Calculations on KNaFe2AuO3 (C2) with r²SCAN yield a crystallographic density D<sub>x</sub> of 4.96 g/cc, a decomposition energy ΔE<sub>d</sub> (compound minus competing phases) of 253 meV atom⁻¹, a cohesive energy (E<sub>coh</sub>) of 4.07 eV per atom and a D(E<sub>F</sub>) of 0.20 per eV per atom.
With r²SCAN, we obtain for CsICl (I4/mmm) a crystallographic density D<sub>x</sub> of 3.54 g/cc, a decomposition energy ΔE<sub>d</sub> (compound minus competing phases) of -7 meV atom⁻¹ and a cohesive energy (E<sub>coh</sub>) of 2.60 eV per atom.